DFT results

Within PBE0-D3(BJ)//ωB97X-D3(BJ), the gas-phase ligand exchange Ir(acac)(CO)2 + Al(CH3)2Cl → IrCl(CO)2 + Al(acac)(CH3)2 (acac: acetylacetonate) (remark: not checked against measurements) is found to have a 298 K enthalpy of the transition structure for elementary step 2 of 2 on the singlet PES relative to infinitely separated reactants of -77.5 kJ/mol.

Within binary-encounter-Bethe (BEB) theory on Hartree-Fock orbitals with an ωB97M-V threshold, gaseous FeH2(CO)2 (name: dicarbonyldihydridoiron) (remark: not checked against measurements; Hartree-Fock's electronic state may differ from DFT's) is found to have a total electron impact ionisation cross-section at 70 eV of 8.83 Å², a total electron impact ionisation cross-section at 100 eV of 9.00 Å², a total electron impact ionisation cross-section at 200 eV of 7.79 Å², a total electron impact ionisation cross-section at 500 eV of 4.99 Å² and a total electron impact ionisation cross-section at 1000 eV of 3.16 Å².

Within scalar-relativistic r²SCAN, the C + Fe system (two neutral atoms in free space) (lowest electronic state located, positive if the negative end points away from Fe) is found to have a μ at 0.35 Å separation of -3.61 D, a μ at 0.4 Å separation of -4.07 D, a μ at 0.45 Å separation of -1.71 D, a μ at 0.5 Å separation of -2.03 D, a μ at 0.6 Å separation of -1.76 D and a μ at 0.7 Å separation of -0.05 D.

The etch step (*Ge)2(*GeH)GeH + H2O(g) + H2O(g) → (*Ge)2(*GeH)Ge(OH) + H2(g) + H2O(g) (H2O replacing H, with a second H2O as the proton's relay) on (2×1) Ge(100) with one hydrogen atom chemisorbed on each atom of the surface dimers (computational cell spanning 1.28 nm² in the surface plane) was studied in HSE06-D3(BJ)//r²SCAN+rVV10 (remark: not checked against measurements), where its pre-reaction coadsorption energy of the two molecules (negative values indicate binding) equals -0.60 eV, its relative energy of the separated products (separated reactants = 0) equals 0.12 eV, its energy of the adsorbed products relative to the separated reactants equals -0.44 eV and its ΔE_des for removal of both gas-phase products equals 0.56 eV.

Within r2SCAN meta-GGA, Si-site Pt impurity at the Frank partial bounding an extrinsic stacking fault in silicon (Si) (Fd-3m, #227) (Burgers vector 1/3⟨111⟩, line along ⟨110⟩, fault plane (111), core structure: 5/7 ring, with every atom fourfold, one defect per 15.4 Å of line) (remark: not checked against measurements) is found to have a bulk defect level (+1/0) above Ev of 0.25 eV and a bulk defect level (0/-1) above Ev of 0.66 eV.

A Ga atom (with a share of the trapped electrons; neighbours O at 1.90, 1.90 and 1.91 Å; nearest metal Zn at 2.49 Å; 1.42 Å from the defect) at an O vacancy (charge 0; the missing O was bonded to 2 Ga and 2 Zn; nearest metals Ga at 1.4 Å, Zn at 1.6 Å, Zn at 2.3 Å, Ga at 2.4 Å and Zn at 3.5 Å) in amorphous InGaZnO4 was studied in r²SCAN ΔSCF (remark: not checked against measurements; a learned potential made the glass), where its gallium 2p core-level binding energy minus its mean value in the film without defects equals -0.36 eV.

Within DD-PBE0 on HSE06 geometries, the point defect N_{Ga} in gallium nitride (GaN) (charge -1, spin 1/2, about Cs symmetry, nucleus: Ga with 4 N at 1.92 to 1.99 Å, 2.75 Å from the atom with the most spin, mean of 2 alike) is found to have a ⁶⁹Ga quadrupolar coupling constant CQ of 15.4 MHz and a net unpaired spin inside the atomic Voronoi polyhedron of 0.024 electrons.

hexafluoroacetylacetone (enol) adsorbed on Mo(110), with half a layer of O in threefold hollows (2×1) (coverage 0.89 per nm², intact) was studied in r²SCAN+rVV10 (remark: not checked against measurements; at best metastable, as a reacted form is lower in r2SCAN+rVV10), where its Ead (negative values indicate attraction to the surface) equals -1.60 eV.

Within PBE0-D3(BJ), gaseous BH2(NMe2) is found to have a molecular dipole of 1.97 D, an energy of the highest occupied molecular orbital of -7.44 eV, a computed HOMO–LUMO gap of 7.25 eV, a zero-point vibrational energy (ZPVE) of 275.4 kJ/mol, a S⦵(298 K) of 289 J/(mol K) and an ω of the strongest IR band (harmonic) of 2648 cm-1.

Within RPBE//rev-vdW-DF2, the reaction BC* → B* + C* on Ir(211) (remark: not checked against measurements) is found to have a reaction energy with each species adsorbed separately of -0.33 eV.

Within r²SCAN+rVV10, an isolated Ru atom on suspended defect-free single-layer 2H-MoS2, strained 6% biaxially in tension (relaxed adsorption geometry) (remark: this method missed its lab check) is found to have an absolute out-of-plane displacement from the sheet mid-plane of 2.62 Å.

MoI3 adsorbed on Si-terminated Mo3Si(110) was studied in r²SCAN+rVV10//rev-vdW-DF2 (remark: the same calculation in rev-vdW-DF2 missed its lab check on binding energies), where its harmonic Gibbs free energy of adsorption at 10 Pa and 200 °C equals -3.49 eV, its harmonic Gibbs free energy of adsorption at 10 Pa and 300 °C equals -3.19 eV and its harmonic Gibbs free energy of adsorption at 10 Pa and 400 °C equals -2.89 eV.

Within scalar-relativistic r²SCAN, the Al + Kr system (two neutral atoms in free space) (lowest electronic state found, relative to the separated-atom limit) (remark: not checked against measurements) is found to have an interaction energy at a separation of 3 Å of 0.088 eV and an interaction energy at a separation of 3.25 Å of 0.018 eV.

Within r²SCAN+rVV10, the etch step *ReF4 + *F → ReF5(g) (the Re is an adatom, and takes F from the terrace) on Re(0001) with 1.0 F per nm² on its terrace (1.05 nm² cell) (remark: not checked against measurements; a higher saddle may lie on the way) is found to have an activation energy Ea of 0.76 eV and a reverse barrier height referenced to the adsorbed products of 0.16 eV.

the reaction Ru(C6H6)(chd)* → Ru(C6H6)* + chd* on Ru(0001) precovered with 7.5 O per nm² (1.59 nm² cell, chd: 1,3-cyclohexadiene) was studied in harmonic transition-state theory on rev-vdW-DF2 (remark: this method missed its lab check on clean surfaces' barriers; may be too fast, as any rise to the separated fragments isn't counted), where its log10 k_fwd (s⁻¹) at 200 °C equals -25.2, its log10 k_fwd (s⁻¹) at 300 °C equals -18.5, its log10 k_fwd (s⁻¹) at 400 °C equals -13.8 and its decadic logarithm of the reactive sticking coefficient at 300 °C in the absence of blocking by the layer equals -24.1.

The O atom (of those within 4 Å) whose 1s level changes most at an O vacancy (charge +2) in amorphous indium gallium oxide with an atomic In:Ga ratio of 1:1 was studied in LAK ΔSCF on r²SCAN geometries (remark: not checked against measurements; a learned potential made the glass; without the cell's charged background, about 0.2 eV higher per unit of positive charge; some sites include a lasting rearrangement of the glass), where its O 1s XPS binding-energy shift from the element's mean in the defect-free film (16-site average) equals 0.31 eV, its O 1s core-level binding energy shift relative to the O average in the defect-free film (minimum over 16 sites) equals -0.83 eV, its O 1s binding energy minus its mean over O atoms in the defect-free film, highest of 16 sites equals 1.09 eV, its chemical shift of the O 1s binding energy with respect to its average in the defect-free film, averaged over the 4 O atoms bound to 2 In and 1 Ga equals 0.28 eV and its chemical shift of the O 1s binding energy with respect to its average in the defect-free film, averaged over the 6 O atoms bound to 1 In and 2 Ga equals 0.19 eV.

Within r²SCAN+rVV10, the etch step (*O)2SiF2 + HF(g) + NH3(g) → (*O)SiF3 + *OH + NH3(g) (HF breaking the Si-O back bond, with NH3 as the proton's relay) on amorphous SiO2 with a surface F coverage of 4.1 nm⁻² (1.45 nm² slab cell, reaction at the Si with starting bonds of 1.56 and 1.58 Å to F and 1.60 and 1.61 Å to O, of which the 1.61 Å one is cleaved) (remark: one patch of a glass that a learned potential made; one site of one small amorphous model; the saddle covers only a later part of the step; the surface is metastable, as it has a lower form) is found to have a Si-F distance at the transition state (a bond that the reaction forms) of 1.59 Å, a N-H distance at the transition state (a bond that the reaction forms) of 1.02 Å, a O-H distance at the transition state (a bond that the reaction forms) of 1.18 Å, a fluorine–hydrogen separation in the transition state for the bond that breaks of 3.52 Å, a nitrogen–hydrogen separation in the transition state for the bond that breaks of 1.31 Å and a silicon–oxygen separation in the transition state for the bond that breaks of 2.27 Å.

The point defect P_{O} in magnesium oxide (MgO) (ground-state configuration in each charge state) was studied in HSE06 hybrid DFT (remark: not checked against measurements), where its donor level (+/0) above Ev equals 2.17 eV, its pressure coefficient of the (+1/0) charge transition level with respect to the valence band edge equals 12 meV/GPa and its shift per unit pressure of the (+1/0) trap depth measured from the conduction band edge, EC − ET equals 53 meV/GPa.

cyclo[CH(SiI2)CHCHCHCH] adsorbed on Si-terminated IrSi(011) (axes b < a < c) was studied in rev-vdW-DF2 (remark: some starts fell apart, so it may be short-lived), where its shortest Si-Ir distance (adsorbate Si, surface Ir) equals 2.33 Å, its shortest I-Ir distance (adsorbate I, surface Ir) equals 3.06 Å, its shortest C-Si distance (adsorbate C, surface Si) equals 1.94 Å, its shortest C-Ir distance (adsorbate C, surface Ir) equals 2.35 Å, its maximum I-Si bond length within the adsorbate equals 2.59 Å and its silicon–carbon bond length in the adsorbate equals 1.90 Å.

a vacuum-separated HfO2 (010) slab containing 6 cation planes and constructed from the non-centrosymmetric orthorhombic structure (space group Pca2_1) (c as the polar axis, uptake of 2 HF per surface in a 26 Å² cell) was studied in r²SCAN on r²SCAN+rVV10 geometries (remark: not checked against measurements), where its surface energy σ (mean of both faces, relative to the crystal and free HF at 0 K) equals -0.91 J/m^2, its ΔE vs. bulk m-phase (P21/c) and free HF at 0 K equals -187.6 meV per cation, its energy of the parent bulk crystal relative to the bulk monoclinic (P21/c) phase equals 61.7 meV per cation and its E_ads per HF on the clean slab (negative if exothermic) equals -2.457 eV.

Within r²SCAN on r²SCAN+rVV10 geometries, a free-standing (011) film of 8 cation layers cut from polar orthorhombic (Pca21) ZrO2 (polar axis c, 1×2 cell, with 1 × (O²⁻ added on the positive face and O²⁻ taken off on the negative face) per 76 Å² cell) (remark: not checked against measurements; rough, as the bare film leaves this phase) is found to have an energy change relative to the bare film per pair of surface charges added (negative = favorable) of 2.381 eV.

The point defect Mo_{B} in zinc-blende boron phosphide (charge state +1, 2 unpaired electrons, free-carrier scattering neglected, defect concentration 1 × 10²⁰ cm⁻³) was studied in HSE06 (partly with r²SCAN force constants) + T-matrix and Boltzmann transport (remark: the same calculation in r2SCAN missed its lab check on dopants that give free carriers; leaves out scattering by the defect's spin or reorientation; from a small supercell, whose images affect the defect strongly), where its phonon thermal conductivity at 300 K with the defect's mass mismatch but unchanged force constants equals 162 W/(m·K) and its lattice thermal conductivity κL at 300 K including only the force-constant perturbation of the defect equals 183 W/(m·K).

Within HSE06 on r²SCAN+rVV10 geometries, a vacuum-separated Hf0.5Zr0.5O2 (011) slab containing 8 cation planes and constructed from the non-centrosymmetric orthorhombic structure (space group Pca2_1) (polar axis [001], Hf planes alternating with Zr planes, adsorbed Cl⁻ (positive face) and H⁺ (negative face), each at a coverage of 1 per 37 Å²) (remark: not checked against measurements; sensitive to the arrangement of H; the k-mesh can miss a band edge) is found to have a depth of the bulk conduction band minimum below the vacuum level of the positive polar face of 3.91 eV and an electron affinity χ of the negatively poled surface, referenced to the bulk conduction band minimum of 1.08 eV.

Within LAK on r²SCAN geometries, an O atom (neighbours In at 2.09 Å (which has 3 O), In at 2.20 Å (5 O), In at 2.27 Å (6 O), In at 2.31 Å (6 O); 3.32 Å from the defect) at an O vacancy (charge +1; the missing O was bonded to 3 In; nearest metals In at 1.7 Å, In at 2.1 Å, In at 2.7 Å, In at 3.0 Å and In at 3.5 Å) in amorphous In-Ga-Zn-O (In:Ga:Zn = 10:1:1) (remark: not checked against measurements; a learned potential made the glass; the structure isn't a minimum in HSE06; this form is never the stable one in HSE06) is found to have a one-third of the trace of the ¹⁷O hyperfine tensor of -37.6 MHz, a principal ¹⁷O hyperfine coupling constant of smallest magnitude of -26.2 MHz, an intermediate-magnitude principal component of the oxygen-17 hyperfine interaction of -26.6 MHz and a principal ¹⁷O HFCC (largest in magnitude) of -59.8 MHz.

Within r2SCAN meta-GGA, the point defect H_{i} in indium phosphide (InP) (charge state -1) (remark: such values missed their lab check, which had only other elements; one k-point can split like atoms by about 0.3 eV) is found to have an initial-state In 3d core-level binding-energy shift relative to the perfect crystal, averaged over 4 atoms 4.9 Å from the defect center of -0.25 eV.

Within r²SCAN on r²SCAN+rVV10 geometries, the 180° DW on (10-10) in wurtzite-type Al0.926Zn0.037Hf0.037N (IDB* zigzag inversion boundary, a single random decoration of 216 lattice sites) (remark: not checked against measurements) is found to have a DW energy of 223 mJ/m² and a mean ΔEDW,mig (flat wall, single step) of 486 mJ/m².

gaseous ZrCp(OH)2 (name: (cyclopentadienyl)dihydroxozirconium) was studied in binary-encounter-Bethe (BEB) theory on Hartree-Fock orbitals with an ωB97M-V threshold (remark: not checked against measurements; Hartree-Fock's electronic state may differ from DFT's), where its total electron impact ionisation cross-section at 8 eV equals 0.466 Å², its total electron impact ionisation cross-section at 10 eV equals 1.12 Å², its total electron impact ionisation cross-section at 12 eV equals 2.11 Å², its total electron impact ionisation cross-section at 15 eV equals 3.84 Å², its total electron impact ionisation cross-section at 20 eV equals 7.54 Å² and its total electron impact ionisation cross-section at 30 eV equals 13.0 Å².

One Ne atom in fluorinated silica glass (SiOF) at 7 at.% F (simulated as Si36F8O68) (in one cell's bottleneck window, ringed by 8 silicon and 8 oxygen atoms, centered 1.78 Å from the nearest atom of the unperturbed matrix, closest approach 2.37 Å between neon and fluorine) was studied in r²SCAN+rVV10 (remark: not checked against measurements; the glass is a bond-switching model; the top is approximate, as no saddle converged), where its activation energy for permeation, from the gas phase to the top of the easiest path through the glass equals 0.33 eV, its diffusion activation energy ED (maximum along the most favourable pathway through the glass, measured from the most stable site) equals 0.48 eV and its permeation-barrier zero-point correction ΔE_ZPE equals 0.02 eV.

Within LAK on r²SCAN geometries, an O atom (bonded to 2 In and 2 Zn; 2.55 Å from the defect) at interstitial H (charge -1; as H on metal; nearest metals In at 1.8 Å, Ga at 1.8 Å, Zn at 2.8 Å, Ga at 3.0 Å and In at 3.1 Å) in amorphous In-Ga-Zn-O (In:Ga:Zn = 2:3:1) (remark: such values missed their lab check; a learned potential made the glass; usually not the lowest form at this charge) is found to have a ¹⁷O NMR quadrupolar coupling parameter C_Q of 1.24 MHz.

Within PBE0-D3(BJ), gaseous La(nPr)3 is found to have a R(La-C), central atom-ligand of 2.472 Å, an IAO partial charge of the central La atom of 1.01 e and an atoms-in-molecules (AIM) charge of the central La atom of 1.82 e.

A Ga atom (bonded to 5 O at 1.87 to 2.02 Å) in amorphous In-Ga-Zn-O (In:Ga:Zn = 1:4:1) (pristine structure from quench run 1) was studied in r²SCAN with semicore states (remark: such values missed their lab check; a learned potential made the glass), where its C_Q(⁷¹Ga) equals 16.0 MHz.

the second intermediate in the aqueous cleavage of the Si-O bond of Si(OH)3-OH by HF (2 further explicit waters, etchant at 1 mol/L, associative path; at this point: adduct) was studied in ωB97M-V/SMD//B3LYP-D4, where its Wiberg bond order between the central Si and the leaving O equals 0.38, its intrinsic atomic orbital (IAO) charge on the Si center equals 1.94 e, its leaving O atom charge (IAO) equals -0.71 e and its Wiberg bond index of the newly formed Si–F bond equals 0.52.